Compound; Space group; Case; Theory; Remark; Result
SrCaCl₄; P4/nmm; (2,2) superlattice; GGA-PBEsol; -; compression modulus 41 GPa
IrRuGe; P6̄2m; -; SevenNet-l3i5 (machine-learned potential); doubtful: the cell is unstable against strain in DFT; "stiffness matrix element C44 59.67 GPa; νH 0.410; longitudinal sound velocity vl (polycrystalline) 4.601 km s⁻¹; vt (polycrystal) 1.796 km s⁻¹; θD from elastic constants 246.7 K"
B₅N₂P₂As; R3m; -; r²SCAN; -; "calculated density 3.706 g/cm^3; avg. NN distance rNN 1.761 Å; cell parameter a 3.026 Å; c-axis lattice parameter 37.12 Å; average distance from the B site to the atoms in its nearest-neighbour shell 1.824 Å"
MgCdZn3S5; R3m; -; HSE; -; "calculated density 3.801 g/cm^3; avg. NN distance rNN 2.382 Å; cell parameter a 3.925 Å; c-axis lattice parameter 48.45 Å; average distance from the S site to its 4 nearest neighbors 2.412 Å"
HfMoGa; I4mm; -; HSE; -; V/N 17.2 A^3/atom
IrOCl; P3m1; -; rVV10; -; V/N 15.0 A^3/atom
Rb₂AcYSe₄; P2/m; -; r²SCAN; -; total (electronic + ionic) dielectric constant 11.7
SrIr₃B₂; P6/mmm; -; GGA-PBEsol; -; frequency of the lowest Γ-point optical mode (negative values denote imaginary frequencies) 95.33 cm^-1